Computed values

According to r²SCAN-D4//ωB97X-D3(BJ), gaseous Rh(CH3N(CH3)NH)Cl2 has an E(triplet) − E(singlet) of 4.3 kJ mol⁻¹.
According to PBE0-D3(BJ)//ωB97X-D3(BJ), gaseous Rh(SiHCl2)Cl2 (remark: a ground state's spin is unsure) has an E(triplet) − E(singlet) of -8.8 kJ mol⁻¹.
According to r²SCAN-D4//ωB97X-D3(BJ), gaseous Mo(N(CH3)2)3I has an E(triplet) − E(singlet) of 3.0 kJ mol⁻¹.
According to r²SCAN-D4//ωB97X-D3(BJ), gaseous Pt(N(CH3)2)F5 (remark: spin-contaminated; a species has a lower, rearranged form; strong spin-orbit coupling is left out) has an E(triplet) − E(singlet) of 20.2 kJ mol⁻¹.
According to ωB97M-V//ωB97X-D3(BJ), gaseous CoHBr(CO)2(NO) (remark: spin-contaminated) has an E(triplet) − E(singlet) of 30.3 kJ mol⁻¹.
At the r²SCAN-D4//ωB97X-D3(BJ) level, gaseous Ni(CH2CHCH2)Br shows an E(triplet) − E(singlet) of 54.8 kJ mol⁻¹.
At the PBE0-D3(BJ)//ωB97X-D3(BJ) level, gaseous Ir(C2H5)Cl3I (remark: strong spin-orbit coupling is left out) shows an E(triplet) − E(singlet) of 11.5 kJ mol⁻¹.